Calculations on VSr2O3Br (space group Pmmn) with r2SCAN+U+rVV10 yield a magnetic moment per atom of 0.00 μB/atom. Calculations on Nb3CeO9 (space group C2/m) with DFT (r2SCAN) yield an E_f of -3.12 eV per atom. Calculations on WYB2 (space group Pnma) with DFT-PBE yield an average volume per atom of 13.2 Å3/atom. Calculations on CsAl(CO3)2 (space group R-3c) with DFT (r2SCAN) yield a modulus of rigidity (G) of 34 GPa and a Young's modulus (Y) of 87 GPa. With DFT-PBE, we obtain for Pr2Cr2Si4C (space group Cmmm) (no spin) an average volume per atom of 16.4 Å3/atom. Calculations on NpNa5O6 (space group C2/m) with DFT-PBE yield an E_f of -2.09 eV per atom. Calculations on Cr2Mn3S6 (space group C2/m) with r2SCAN+rVV10 yield an E_f of -1.05 eV per atom. Calculations on Os2NpSi2 (space group I4/mmm) with DFT-PBE yield an E_f of -0.44 eV per atom. With r2SCAN+U, we obtain for Li2Fe3O5 (space group P1) an E_f of -1.82 eV per atom. With DFT (r2SCAN), we obtain for Ga2IrZr (space group Cmcm) a mass density of 10.58 g/cm3, a cohesive energy of the solid of 5.39 eV per atom and a D(EF) of 0.38 per eV per atom. Calculations on PdK2S2 (space group Immm) with an optimally tuned hybrid (PBE-based) yield an optimally tuned short-range exact-exchange fraction of 28.0 % and a spread of the Wannier function used for tuning of 2.13 Å². Calculations on NaK5O2Br2 (space group Amm2) with r2SCAN+rVV10 yield a magnetic moment per atom of 0.00 μB/atom.